Simulation summary

OSb2Sr2Zn2 (0001) in P6_3/mmc, #194 (top layer SrO, then Zn and, on the other side, top layer Zn, then Sb) was studied in r2SCAN, where its mean surface energy γ equals 0.57 J m-2 and its mean tensile surface stress τ (in-plane average) equals 0.9 N/m.